{"compound": "amorphous Ta2O5 with 4.7 OH per nm²", "system": "H2O adsorbed on a full inhibitor layer of butanethiol (bound by BuSH + OH* → C4H9S* + H2O; 3.1 per nm²), 1.27 nm² cell, gas at 10 Pa", "method": "transition-state theory on ωB97M-V//r2SCAN+rVV10", "remark": "r2SCAN+rVV10 missed its lab check on layers' densities and losses; one patch of a glass that a learned potential made; the slab has a lower form", "log10(equilibrium coverage) of the molecularly adsorbed species at 250 °C, as a fraction of sites and with reactions neglected": -4.2}
{"compound": "Mo (110), bare", "system": "tricarbonyl(trimethylenemethane)ruthenium adsorbed on a full inhibitor layer of trimethoxy(propyl)silane (bound by Si(nPr)(OMe)3 → SiC5H13O2* + CH2O* + ½ H2; 2.0 per nm²), less one molecule per cell,, 1.54 nm² cell, gas at 10 Pa", "method": "transition-state theory on r2SCAN+rVV10", "remark": "not checked against measurements; the adsorbed molecule has taken so much charge that it has all but reacted; with estimated vibrations", "log10(equilibrium coverage) of the molecularly adsorbed species at 250 °C, as a fraction of sites and with reactions neglected": 0.0}
{"compound": "AlN(0001) with 75% of the surface Al atoms bearing NH₂ and 25% bearing NH₃", "system": "(cyclopentadienyl)trimethoxohafnium adsorbed, 1.00 nm² cell, gas at 10 Pa", "method": "transition-state theory on rev-vdW-DF2//r2SCAN+rVV10", "remark": "not checked against measurements; the polar slab has an unscreened field", "log10(equilibrium coverage) of the molecularly adsorbed species at 250 °C, as a fraction of sites and with reactions neglected": -11.2}
{"compound": "TiN (100), bare", "system": "bis(cyclopentadienyl)dihydridomolybdenum adsorbed on a full inhibitor layer of butanethiol (bound by BuSH → C4H9S* + ½ H2; 5.6 per nm²), 1.78 nm² cell, gas at 10 Pa", "method": "transition-state theory on r2SCAN+rVV10", "remark": "not checked against measurements; the reference layer relaxed to a lower form; with estimated vibrations", "log10(equilibrium coverage) of the molecularly adsorbed species at 250 °C, as a fraction of sites and with reactions neglected": -10.2}
{"compound": "amorphous Si3N4 with 4.3 NH2 and 4.3 NH per nm²", "system": "Mo(CO)6 adsorbed on a full inhibitor layer of butyltrihydroxysilane (bound by Si(nBu)(OH)3 + NH2* → SiC4H11O3* + NH3; 3.4 per nm²), 1.16 nm² cell, gas at 10 Pa", "method": "transition-state theory on ωB97M-V//r2SCAN+rVV10", "remark": "not checked against measurements; one patch of a glass that a learned potential made; the slab has a lower form; with estimated vibrations", "log10(equilibrium coverage) of the molecularly adsorbed species at 250 °C, as a fraction of sites and with reactions neglected": -8.0}
{"compound": "a-SiO₂ (4.1 OH/nm²)", "system": "W(CO)6 adsorbed, 1.45 nm² cell, gas at 10 Pa", "method": "transition-state theory on HSE06-D3(BJ)//r2SCAN+rVV10", "remark": "not checked against measurements; one patch of a glass that a learned potential made; the slab has a lower form", "log10(equilibrium coverage) of the molecularly adsorbed species at 250 °C, as a fraction of sites and with reactions neglected": -5.8}
{"compound": "Ru (0001), bare", "system": "HfCl4 adsorbed on a full inhibitor layer of trimethylamine (bound by NMe3 → C3H8N* + ½ H2; 3.2 per nm²), 1.57 nm² cell, gas at 10 Pa", "method": "transition-state theory on rev-vdW-DF2//r2SCAN+rVV10", "remark": "not checked against measurements; it binds more strongly between the inhibitors; rates may be too high at low temperature; with estimated vibrations", "log10(equilibrium coverage) of the molecularly adsorbed species at 250 °C, as a fraction of sites and with reactions neglected": -9.8}
{"compound": "a-Al₂O₃ (7.2 OH/nm²)", "system": "butyl(dimethylamino)dimethylsilane adsorbed, 2.22 nm² cell, gas at 10 Pa", "method": "transition-state theory on r2SCAN+rVV10", "remark": "not checked against measurements; one patch of a glass that a learned potential made; the slab has a lower form", "log10(equilibrium coverage) of the molecularly adsorbed species at 250 °C, as a fraction of sites and with reactions neglected": -4.6}
{"compound": "W (110), bare", "system": "dichlorobis(cyclopentadienyl)hafnium adsorbed on a full inhibitor layer of butanethiol (bound by BuSH → C4H9* + S* + ½ H2; 2.7 per nm²), less one molecule per cell,, 1.48 nm² cell, gas at 10 Pa", "method": "transition-state theory on optB88-vdW//r2SCAN+rVV10", "remark": "not checked against measurements; the inhibitors move aside, over an unknown barrier; with estimated vibrations", "log10(equilibrium coverage) of the molecularly adsorbed species at 250 °C, as a fraction of sites and with reactions neglected": -3.2}
{"compound": "Cu (111), bare", "system": "trimethoxy(phenyl)silane adsorbed, 1.48 nm² cell, gas at 10 Pa", "method": "transition-state theory on optB88-vdW//r2SCAN+rVV10", "remark": "not checked against measurements", "log10(equilibrium coverage) of the molecularly adsorbed species at 250 °C, as a fraction of sites and with reactions neglected": -6.9}
{"compound": "a-HfO₂ (6.7 OH/nm²)", "system": "MoO2Cl2 adsorbed on a full inhibitor layer of butanethiol (bound by BuSH + OH* → C4H9S* + H2O; 3.3 per nm²), less one molecule per cell,, 1.19 nm² cell, gas at 10 Pa", "method": "transition-state theory on HSE06-D3(BJ)//r2SCAN+rVV10", "remark": "not checked against measurements; one patch of a glass that a learned potential made; with estimated vibrations", "log10(equilibrium coverage) of the molecularly adsorbed species at 400 °C, as a fraction of sites and with reactions neglected": -4.0}
{"compound": "clean Si₀.₅Ge₀.₅(100)-p(2×2) with buckled dimers", "system": "Si2H6 adsorbed, 1.22 nm² cell, gas at 10 Pa", "method": "transition-state theory on rev-vdW-DF2//r2SCAN+rVV10", "remark": "not checked against measurements; one random arrangement of the alloy", "log10(equilibrium coverage) of the molecularly adsorbed species at 250 °C, as a fraction of sites and with reactions neglected": -7.1}